LiCrTe2 [#164], collinear up-up-down state; LDA+U; calculated band gap 0.00 eV
Mg2RuCu [P4/mmm], +2% biaxial strain in the (110) plane; HSE06; calculated band gap 0.00 eV
Cs2CdF4 [I4/mmm], on the lattice of Cs2MnF4; HSE06; calculated band gap 6.02 eV
Ta2Ru4NiIr [#123]; r²SCAN; calculated band gap 0.00 eV
LaOs2Ge2 [#139], keeping the PuOs2Ge2 lattice; PBEsol; calculated band gap 0.00 eV
Tl2LiTiCl6 [#164]; HSE06; calculated band gap 2.57 eV
NiAl2Se4 [#12], keeping the NiCo2Se4 lattice; BEEF-vdW; calculated band gap 0.00 eV
C5H10N2O5 [C2/c], at 1.5 GPa; GW (G0W0 from PBEsol); calculated band gap 7.78 eV
Pt7Sb [#225]; LDA; calculated band gap 0.00 eV
ordered In0.4Ga0.6P [#44], (100)-plane biaxial strain: -0.8%; DD-RSH-CAM; calculated band gap 2.07 eV [lab value: In0.4Ga0.6P (alloy, F-43m): optical gap = 1.85 eV (continuous film 3-3.5 nm thick on GaP(111), made by In ion implantation and annealing, optical absorption edge extrapolation)]
Mg2V2O7 [P-1], +3% biaxial strain in the (001) plane, other dimensions held; HSE06; calculated band gap 4.59 eV
Rh2O3(II)-type indium sesquioxide, sheared by +2.4% between the [001] and [010] axes; TPSS; calculated band gap 1.02 eV [lab value: unstrained In2O3 (cubic, Ia-3): band gap = 2.8 eV]
Hf5Te4 [#87], (001)-plane biaxial strain: +1%; MS0; calculated band gap 0.00 eV
SrO2 [C2/c], +1.5% shear strain between [010] and [001]; HSE06; calculated band gap 5.06 eV
ZnInAsSe [#160], under biaxial strain of +4.5% in the (0001) plane, other dimensions fixed; HSE06; calculated band gap 0.76 eV
AlN (aluminum nitride); HSEsol; calculated band gap 5.58 eV [lab value: band gap = 5.9 eV (hexagonal, 293 K)]
CSe2 (carbon diselenide) [#136], P = 0.5 GPa, initial space group P42/mnm; GW (G0W0 from PBE); calculated band gap 4.16 eV
α-AgSbS2 [C2/c]; PBEsol; calculated band gap 1.08 eV [lab value: band gap = 1.7 eV (miargyrite)]
MgHg2Zn2Te5 [C222]; HSE06; calculated band gap 1.14 eV
rock-salt CdS [Fm-3m], +3.6% biaxial strain in the (111) plane, other dimensions held; revM11; calculated band gap 5.64 eV [lab value: unstrained CdS (hexagonal (greenockite)): band gap = 2.42 eV (direct)]
CsNaOsO4 [I-4], +2% uniaxial strain along [001]; r²SCAN; calculated band gap 1.35 eV
TiMnSb [#129]; LDA; calculated band gap 0.00 eV
C6HCl2N3O6 [#5], P = 1.5 GPa; r²SCAN; calculated band gap 2.85 eV
Ga3Al2P4As [R3m], +1.5% biaxial strain in the (0001) plane; r²SCAN; calculated band gap 1.63 eV
HfAl2F8 [#12], (010)-plane biaxial strain: +1%; DD-PBE0; calculated band gap 5.81 eV
Al5GaNP3As2 [#6]; SCAN0; calculated band gap 1.77 eV
ZrGeO4 [P-4m2]; HSE06@PBE; calculated band gap 2.58 eV
AgPtCuAl5 [#99], +1.5% strain along the [001] axis, no transverse cell relaxation; HSE06; calculated band gap 0.00 eV
NiVO4 [C2/m]; HSE06 (remark: doubtful); calculated band gap 0.96 eV
cubic indium(III) nitride, sheared by +4.5% between the [110] and [001] axes; PBEsol+D3(BJ); calculated band gap 0.00 eV [lab value: unstrained InN (zincblende, F-43m): band gap = 0.61 eV (direct)]
CoPtF6 [P-31c]; r2SCAN+rVV10; calculated band gap 1.17 eV
ordered Al2Sn0.5Si0.5Te [#82], keeping the Al4SnSiSe2 lattice; r²SCAN; calculated band gap 0.98 eV